Calculated properties

A sheet of SnSe2 was studied in DFT (PBEsol), where its conduction band minimum below the vacuum level equals 5.38 eV.

Cu₃TeS₃Cl in R3m (+0.5% biaxial strain in the (11-20) plane) was studied in HSEsol, where its computed band gap Eg equals 1.65 eV.

AlW in Cmm2 was studied in DFT (PBEsol), where its volume equals 15.4 Å³/atom.

SiPN3 in Amm2 was studied in DFT (PBE), where its calculated density equals 3.037 g/cc, its mean distance to the closest neighbouring atom equals 1.673 Å, its lattice parameter a equals 2.736 Å, its unit-cell parameter b equals 5.118 Å, its c-axis length equals 7.892 Å and its mean Si-site bond distance (CN = 5) equals 1.828 Å.